DFT results

## barium orthogermanate [I4/mmm, no. 139], (001) surface plane, 19.4 Å thick
HSEsol results
ionisation energy: 3.90 eV

## CaVAs₂O₈ [C2/m, no. 12], (100) surface plane, 4.0 Å thick
hybrid DFT (HSE06) results
ionisation energy: 6.51 eV

## BiInSb2Te6 [Pm], sheet, 1 layer
MGGAC results
remark: doubtful
ionisation energy: 5.43 eV

## K2PdS2 [Cmc21], (010) surface, 17.2 Å film
TASK results
ionisation energy: 2.69 eV